Calculated properties

According to WC, AuSn (R-3m) has a calculated VBM–CBM gap of 0.0 eV. In experiments on AuSn (B8_1, P63/mmc), the band gap is 0 eV (a metal, no gap). At the DFT-HSE06 level, Cd3ZnS2Te2 (P3m1) (at 3 GPa) shows a lowest zone-centre optic mode frequency (negative when imaginary) of 21.71 cm^-1. According to DFT-PBEsol, BSi2Sb (I-42d) has a lowest zone-centre optic mode frequency (negative when imaginary) of 104.1 cm^-1. At the DFT (LDA) level, Hf3MgN4 (Pm-3m) (remark: without LO-TO splitting) shows a maximum zone-center phonon frequency (no LO-TO splitting) of 562 cm^-1.